[DD-RSH-CAM] Ba₃Si₂B₆O₁₆ [P1̄], O-site vacancy, 2i Wyckoff site with reduced coordinates (0.37, 0.95, 0.2) (remark: further charges may be stable): (2+/0) charge transition level above the VBM = 5.21 eV, (2+/0) charge transition level below the CBM = 4.41 eV